Ca$_3$C$_3$Cl$_2$ (Cmcm), (010) slab, terminated by a half layer of Cl, with Cl beneath, from the bulk band edges
functional: HSE
valence band maximum below the vacuum level: 5.05 eV